Calculated properties

Formula, Space group, Functional, Shear modulus [GPa], Young's modulus [GPa]
F5TeTl, Pnma, r2SCAN+rVV10, 10, 27
B4HfIr3, P63/m, DFT (r2SCAN), 112, 295
S16Se16VY15, P1, DFT (r2SCAN), 25, 65
MgS4Zr2, Cmmm, DFT (r2SCAN), 60, 150